Computed values

According to HSE06 on r2SCAN geometries, a Ga atom (bonded to 4 O; 3.67 Å from the defect) at interstitial H (charge -1; as a hydroxyl; nearest metals Ga at 2.4 Å, In at 2.6 Å, In at 2.6 Å, Zn at 3.0 Å and Ga at 3.2 Å) in non-crystalline InGaZnO4 formed by cooling at 270 kelvin per picosecond (remark: such values missed their lab check; a learned potential made the glass; it may ionize in a larger cell; metals trap two of the electrons, and in HSE06 such forms are almost never as stable as charge +1; includes a lasting rearrangement of the glass) has a ⁷¹Ga C_Q of -10.9 MHz.